Q: What does PBE0-D3(BJ) on r²SCAN+rVV10 geometries give for one NH3 molecule in a-GeO2 (at one cell's bottleneck, in a ring of 9 Ge and 9 O atoms, centred 2.01 Å from the nearest atom of the undisturbed glass, closest contact H to O 2.07 Å) (remark: not checked against measurements; a learned potential made the glass; a lower path may be missing)?
A: The permeation energy barrier ΔE_perm (top of the easiest pathway through the glass, with the free gas as zero) is 0.26 eV and the diffusion activation energy ED (maximum along the most favourable pathway through the glass, measured from the most stable site) is 2.01 eV.

Task: estimate the PBE0-D3(BJ) on r²SCAN+rVV10 geometries result for one H2O molecule in a-Nb2O5 (at one cell's bottleneck, in a ring of 8 Nb and 8 O atoms, centred 2.13 Å from the nearest atom of the undisturbed glass, closest contact H to O 1.68 Å) (remark: not checked against measurements; a learned potential made the glass; for the intact gas, which may also react with the glass; the energy may include a settling of the glass; a lower path may be missing).
Answer: permeation energy barrier ΔE_perm (top of the easiest pathway through the glass, with the free gas as zero) 0.20 eV and diffusion activation energy ED (maximum along the most favourable pathway through the glass, measured from the most stable site) 1.63 eV

Task: estimate the PBE0-D3(BJ) on r²SCAN+rVV10 geometries result for one H2O molecule in a-GeSe (remark: not checked against measurements; a learned potential made the glass; in some cells a lower path may be missing, or what the saddle joins is unconfirmed, or the barrier is only a lower bound for its path).
Answer: energy barrier for permeation from the gas phase to the highest saddle point on the most favourable path through the glass, median across 5 simulation cells 0.71 eV and overall diffusion barrier along the optimal minimum-energy path (MEP) through the glass, referenced to the lowest-energy site (5-cell median) 1.20 eV